{"formula": "AuNi2Sn4", "sg": "R-3m", "case": "In_Au defect, 1 in every 4 substituted", "xc": "GGA-PBEsol", "remark": "doubtful", "energy of substitution [eV]": 0.6}
{"formula": "MnAu7", "sg": "C2/m", "case": "Ni substituting for Mn, 1 in 4", "xc": "GGA-PBEsol", "energy of substitution [eV]": 0.4}